DFT results

* wolframite-type manganese molybdate, ε_biax = -2.25% in the (001) plane, all other strains zero: LC-ωPBE largest spin moment on one atom 4.502 μB
* Rb2KRuF6 in Fm-3m: HSE03 largest spin moment on one atom 0.868 μB
* Ca3NiTiO6 in R-3c, keeping the Ca3NiMnO6 lattice: HSE largest spin moment on one atom 1.684 μB
* Mg2MnTeO6 in P1, spins 120° spiral: HSE largest spin moment on one atom 4.551 μB, energy relative to the parallel start -6.400 meV per Mn atom
* FeCo3Zn3O8 in C2/m: PBE+U largest spin moment on one atom 4.230 μB
* ordered VS0.5Se1.5 in Pmm2: HSE largest spin moment on one atom 1.319 μB
* zircon gadolinium vanadate, uniaxial strain ε = +1% along [110]: HSE largest spin moment on one atom 6.844 μB
* Mn2GeSe4 in I-42m: DFT-LDA largest spin moment on one atom 3.484 μB